First-principles data

Formula & Symmetry & System & Functional & Result \\
\hline
Cd1 Cl6 Cs1 Y1 & P312 & - & MACE-MPA-0 (machine-learned potential) & lowest Γ-point phonon frequency excluding acoustic modes (imaginary reported as negative) 38.15 cm⁻¹ \\
Bi2 Ca1 O6 Sn1 & P-6m2 & - & SevenNet-l3i5 (machine-learned potential) & Voigt–Reuss–Hill shear modulus 32.72 GPa; E_VRH 89.32 GPa; elastic stiffness coefficient c11 164.6 GPa; elastic stiffness coefficient c12 109.4 GPa; elastic stiffness coefficient c13 81.64 GPa; elastic stiffness coefficient c33 133.8 GPa \\
Mg2ScAs2 & P-3m1 & - & r2SCAN+D3(BJ) & calculated VBM–CBM gap 0.00 eV \\
Mn2Ge & P63/mmc & -3% uniaxial strain along [0001] & WC & magnetic moment per atom 1.21 μ_B/atom \\